| compound | case | method | remark | ⁷¹Ga C_Q [MHz] |
|---|---|---|---|---|
| a-Ga-Zn-O (cation ratio Ga:Zn = 2:1) | Ga atom (bonded to 4 O; 3.71 Å from the defect) at an O vacancy (charge +2; the missing O was bonded to 3 Ga; nearest metals Ga at 2.0 Å, Ga at 2.5 Å, Ga at 3.1 Å, Ga at 3.5 Å and Ga at 3.5 Å) | HSE06 on r2SCAN geometries | such values missed their lab check; a learned potential made the glass; the sign means little, as η is near 1 | 11.1 |